Q: What does r2SCAN meta-GGA give for O_i migration in TiSi2 (titanium disilicide) [Cmcm, #63] ((010) in-plane diffusion, highest-lying saddle configuration, oxygen neighboured by 3 Si and 1 Ti)?
A: The d_min(O-Si) is 1.71 angstrom, the d_min(O-Ti) is 2.03 angstrom, the distance from O to the nearest ideal Si lattice site is 1.44 angstrom and the oxygen hopping distance is 1.49 angstrom.

Task: estimate the r2SCAN meta-GGA result for O at an interstitial site in RuSi (ruthenium monosilicide) [Pm-3m, #221] (most stable position, O coordination: 2 Si).
Answer: d_min(O-Si) 1.71 angstrom and distance from O to the nearest ideal Si lattice site 1.46 angstrom